| Formula | Case | Method | Remark | Standard Gibbs energy change (ΔG°, 25 °C) [kJ mol⁻¹] |
|---|---|---|---|---|
| the aqueous conversion of [Sc(H3SiO4)(OH)(H2O)4]⁺ (octahedral, singlet, ligand bound by 1 O, protonated at O ×3) to [Sc(H3SiO4)(OH)(H2O)6]⁺ (dodecahedral, singlet, ligand bound by 1 O, protonated at O ×3) | balanced by liquid water; ligand, in any protonation state: silicate | r2SCAN-D4/SMD//B3LYP-D4 with no outer waters | not checked against measurements; a structure keeps a stray imaginary mode | 34.1 |
| the aqueous conversion of [Ce(C5H7NO4)(H2O)5]⁺ (square antiprismatic, doublet, ligand bound by 1 amine N and 2 carboxyl O) to [Ce(C5H7NO4)(H2O)6]⁺ (tricapped trigonal prismatic, doublet, ligand bound by 1 amine N and 2 carboxyl O) | balanced by liquid water; ligand, in any protonation state: L-glutamate | ωB97M-V/SMD//B3LYP-D4 with no outer waters | not checked against measurements | 4.2 |
| aqueous conversion of [HfF4(H2O)4] (dodecahedral, singlet) to [HfF4(H2O)2] (octahedral, singlet) | water in the balanced reaction taken as liquid | LC-ωPBE-D3(BJ)/SMD//B3LYP-D4 with no outer waters | not checked against measurements | -41.8 |
| aqueous conversion of [Ba(C2O4)(H2O)8] (tricapped trigonal prismatic, singlet, ligand bound by 1 carboxyl O) to [Ba(C2O4)(H2O)7] (dodecahedral, singlet, ligand bound by 1 carboxyl O) | balanced by liquid water; ligand, in any protonation state: oxalate | LC-ωPBE-D3(BJ)/SMD//B3LYP-D4 with no outer waters | not checked against measurements | -15.6 |
| aqueous conversion of [Fe(C2H4NO2)3] (distorted octahedral, sextet, ligand bound by 3 amine N and 3 carboxyl O) to [Fe(C2H4NO2)3] (octahedral, doublet, ligand bound by 3 amine N and 3 carboxyl O) | ligand, in any protonation state: glycinate | LC-ωPBE-D3(BJ)/SMD//B3LYP-D4 with no outer waters | not checked against measurements | 7.7 |
| the aqueous conversion of [Fe(C5H7O2)(OH)(H2O)2] (distorted trigonal bipyramidal, quintet, ligand bound by 2 carbonyl O) to [Fe(C5H7O2)(OH)(H2O)] (tetrahedral, quintet, ligand bound by 2 carbonyl O) | balanced by liquid water; ligand, in any protonation state: acetylacetonate | LC-ωPBE-D3(BJ)/SMD//B3LYP-D4 with no outer waters | not checked against measurements | -3.9 |
| aqueous conversion of [MoO(NO3)(OH)2(H2O)2] (distorted octahedral, doublet, ligand bound by 1 O) to [MoO(NO3)(OH)2(H2O)] (octahedral, doublet, ligand bound by 2 O) | balanced by liquid water; ligand, in any protonation state: nitrate | LC-ωPBE-D3(BJ)/SMD//B3LYP-D4 with no outer waters | not checked against measurements | -3.8 |
| aqueous conversion of [Fe(C3H3O4)(H2O)5]⁺ (octahedral, quintet, ligand bound by 1 carboxyl O, protonated at carboxyl O) to [Fe(C3H3O4)(H2O)4]⁺ (octahedral, quintet, ligand bound by 2 carboxyl O, protonated at carboxyl O) | balanced by liquid water; ligand, in any protonation state: malonate | LC-ωPBE-D3(BJ)/SMD//B3LYP-D4 with no outer waters | not checked against measurements | -8.3 |
| aqueous conversion of [Cd(C6H6O7)(H2O)3] (distorted octahedral, singlet, ligand bound by 1 alcohol OH and 2 carboxyl O, protonated at carboxyl O and coordinated alcohol O) to [Cd(C6H6O7)(H2O)5] (octahedral, singlet, ligand bound by 1 carboxyl O, protonated at alcohol O and carboxyl O) | balanced by liquid water; ligand, in any protonation state: citrate | LC-ωPBE-D3(BJ)/SMD//B3LYP-D4 with no outer waters | not checked against measurements | 29.5 |
| aqueous conversion of [Fe(C4H5O6)(H2O)4]⁺ (octahedral, quintet, ligand bound by 1 alcohol OH and 1 carboxyl O, protonated at alcohol O, carboxyl O and coordinated alcohol O) to [Fe(C4H5O6)(H2O)3]⁺ (octahedral, quintet, ligand bound by 1 alcohol OH and 2 carboxyl O, protonated at alcohol O, carboxyl O and coordinated alcohol O) | balanced by liquid water; ligand, in any protonation state: L-tartrate | r2SCAN-D4/SMD//B3LYP-D4 with no outer waters | not checked against measurements | 7.6 |
| aqueous conversion of [B(H3SiO4)2(OH)] (trigonal planar, singlet, ligand bound by 2 O, protonated at O ×6) to [B(H3SiO4)2(OH)(H2O)] (tetrahedral, singlet, ligand bound by 2 O, protonated at O ×6) | balanced by liquid water; ligand, in any protonation state: silicate | r2SCAN-D4/SMD//B3LYP-D4 with no outer waters | not checked against measurements | 24.5 |
| aqueous conversion of [La(HSO4)(H2O)7]²⁺ (square antiprismatic, singlet, ligand bound by 1 sulfuryl O, protonated at sulfuryl O) to [La(HSO4)(H2O)8]²⁺ (capped square antiprismatic, singlet, ligand bound by 1 sulfuryl OH, protonated at coordinated sulfuryl O) | balanced by liquid water; ligand, in any protonation state: sulfate | r2SCAN-D4/SMD//B3LYP-D4 with no outer waters | not checked against measurements | 15.3 |
| the aqueous conversion of [Mg(C6H5O7)(OH)(H2O)2]²⁻ (octahedral, singlet, ligand bound by 1 alcohol OH and 2 carboxyl O, protonated at coordinated alcohol O) to [Mg(C6H5O7)(OH)(H2O)]²⁻ (trigonal bipyramidal, singlet, ligand bound by 1 alcohol OH and 2 carboxyl O, protonated at coordinated alcohol O) | balanced by liquid water; ligand, in any protonation state: citrate | r2SCAN-D4/SMD//B3LYP-D4 with no outer waters | not checked against measurements | 8.9 |
| aqueous conversion of [Cd(C2HO4)(H2O)5]⁺ (octahedral, singlet, ligand bound by 1 carboxyl O, protonated at carboxyl O) to [Cd(C2HO4)(H2O)4]⁺ (octahedral, singlet, ligand bound by 2 carboxyl O, protonated at carboxyl O) | balanced by liquid water; ligand, in any protonation state: oxalate | ωB97M-V/SMD//B3LYP-D4 with no outer waters | not checked against measurements | -4.9 |
| the aqueous conversion of [Hg(C2HO4)(H2O)5]⁺ (octahedral, singlet, ligand bound by 1 carboxyl O, protonated at carboxyl O) to [Hg(C2HO4)(H2O)4]⁺ (trigonal bipyramidal, singlet, ligand bound by 1 carboxyl O, protonated at carboxyl O) | balanced by liquid water; ligand, in any protonation state: oxalate | PBE0-D3(BJ)/SMD//B3LYP-D4 with no outer waters | not checked against measurements | 8.9 |
| aqueous conversion of [Ru(CH2N5)(CH3N5)(OH)2(H2O)2] (octahedral, doublet, ligand bound by 2 ring N, protonated at ring N) to [Ru(CH2N5)2(OH)(H2O)3] (octahedral, doublet, ligand bound by 2 ring N) | balanced by liquid water; ligand, in any protonation state: 5-aminotetrazolate | PBE0-D3(BJ)/SMD//B3LYP-D4 with no outer waters | not checked against measurements | 6.3 |
| aqueous conversion of [V(C2H5NO2)(OH)(H2O)4]²⁺ (octahedral, triplet, ligand bound by 1 carboxyl O, protonated at amine N) to [V(C2H5NO2)(OH)(H2O)3]²⁺ (octahedral, triplet, ligand bound by 2 carboxyl O, protonated at amine N) | balanced by liquid water; ligand, in any protonation state: glycinate | ωB97M-V/SMD//B3LYP-D4 with no outer waters | not checked against measurements | 12.6 |
| aqueous conversion of [Cd(SO4)2(H2O)4]²⁻ (octahedral, singlet, ligand bound by 2 sulfuryl O) to [Cd(SO4)2(H2O)3]²⁻ (octahedral, singlet, ligand bound by 3 sulfuryl O) | balanced by liquid water; ligand, in any protonation state: sulfate | PBE0-D3(BJ)/SMD//B3LYP-D4 with no outer waters | not checked against measurements | 9.7 |
| aqueous conversion of [BaF(OH)(H2O)4] (roughly pentagonal pyramidal, singlet) to [BaF(OH)(H2O)3] (trigonal bipyramidal, singlet) | water in the balanced reaction taken as liquid | PBE0-D3(BJ)/SMD//B3LYP-D4 with no outer waters | not checked against measurements | 5.9 |
| aqueous conversion of [Sb(C6H4O7)(H2O)2]⁻ (roughly square pyramidal, singlet, ligand bound by 1 alcohol O and 2 carboxyl O) to [Sb(C6H5O7)(OH)]⁻ (seesaw, singlet, ligand bound by 1 alcohol O and 2 carboxyl O, protonated at carboxyl O) | balanced by liquid water; ligand, in any protonation state: citrate | ωB97M-V/SMD//B3LYP-D4 with no outer waters | not checked against measurements | -7.4 |
| the aqueous conversion of [Fe(C2H3O2)3(H2O)3] (octahedral, sextet, ligand bound by 3 carboxyl O) to [Fe(C2H3O2)3(H2O)2] (pentagonal bipyramidal, sextet, ligand bound by 5 carboxyl O) | balanced by liquid water; ligand, in any protonation state: acetate | r2SCAN-D4/SMD//B3LYP-D4 with no outer waters | not checked against measurements | 12.1 |
| aqueous conversion of [Mn(HSO4)(H2O)5]⁺ (octahedral, sextet, ligand bound by 1 sulfuryl O, protonated at sulfuryl O) to [Mn(HSO4)(H2O)4]⁺ (octahedral, sextet, ligand bound by 2 sulfuryl O, protonated at sulfuryl O) | balanced by liquid water; ligand, in any protonation state: sulfate | PBE0-D3(BJ)/SMD//B3LYP-D4 with no outer waters | not checked against measurements | 17.3 |
| aqueous conversion of [HgBr(H2O)4]⁺ (distorted square pyramidal, singlet) to [HgBr(H2O)2]⁺ (T-shaped, singlet) | water in the balanced reaction taken as liquid | r2SCAN-D4/SMD//B3LYP-D4 with no outer waters | not checked against measurements | 9.6 |
| aqueous conversion of [Sc(C10H12N2O8)(H2O)]⁻ (distorted pentagonal bipyramidal, singlet, ligand bound by 2 amine N and 4 carboxyl O) to [Sc(C10H12N2O8)(H2O)2]⁻ (dodecahedral, singlet, ligand bound by 2 amine N and 4 carboxyl O) | balanced by liquid water; ligand, in any protonation state: ethylenediaminetetraacetate | LC-ωPBE-D3(BJ)/SMD//B3LYP-D4 with no outer waters | not checked against measurements | 12.8 |
| the aqueous conversion of [Co(C4H5O6)(H2O)4]²⁺ (octahedral, singlet, ligand bound by 1 alcohol OH and 1 carboxyl O, protonated at alcohol O, carboxyl O and coordinated alcohol O) to [Co(C4H5O6)(H2O)5]²⁺ (octahedral, quintet, ligand bound by 1 carboxyl O, protonated at alcohol O and carboxyl O ×2) | balanced by liquid water; ligand, in any protonation state: L-tartrate | PBE0-D3(BJ)/SMD//B3LYP-D4 with no outer waters | not checked against measurements | 6.6 |
| aqueous conversion of [Cu(C10H13N2O8)]⁻ (distorted octahedral, doublet, ligand bound by 2 amine N and 4 carboxyl O, protonated at carboxyl O) to [Cu(C10H13N2O8)(H2O)]⁻ (octahedral, doublet, ligand bound by 2 amine N and 3 carboxyl O, protonated at carboxyl O) | balanced by liquid water; ligand, in any protonation state: ethylenediaminetetraacetate | LC-ωPBE-D3(BJ)/SMD//B3LYP-D4 with no outer waters | not checked against measurements | 18.2 |
| aqueous conversion of [CeBr(H2O)8]³⁺ (tricapped trigonal prismatic, singlet) to [CeBr(H2O)7]³⁺ (square antiprismatic, singlet) | water in the balanced reaction taken as liquid | r2SCAN-D4/SMD//B3LYP-D4 with no outer waters | not checked against measurements | 3.4 |
| aqueous conversion of [Hf(C2H2O3)(H2O)6]²⁺ (dodecahedral, singlet, ligand bound by 1 alcohol O and 1 carboxyl O) to [Hf(C2H3O3)(OH)(H2O)5]²⁺ (dodecahedral, singlet, ligand bound by 1 alcohol OH and 1 carboxyl O, protonated at coordinated alcohol O) | balanced by liquid water; ligand, in any protonation state: glycolate | r2SCAN-D4/SMD//B3LYP-D4 with no outer waters | not checked against measurements | 5.8 |
| the aqueous conversion of [NbO(C10H13N2O8)(H2O)] (distorted pentagonal bipyramidal, singlet, ligand bound by 2 amine N and 3 carboxyl O, protonated at carboxyl O) to [Nb(C10H12N2O8)(OH)] (pentagonal bipyramidal, singlet, ligand bound by 2 amine N and 4 carboxyl O) | balanced by liquid water; ligand, in any protonation state: ethylenediaminetetraacetate | PBE0-D3(BJ)/SMD//B3LYP-D4 with no outer waters | not checked against measurements | -21.6 |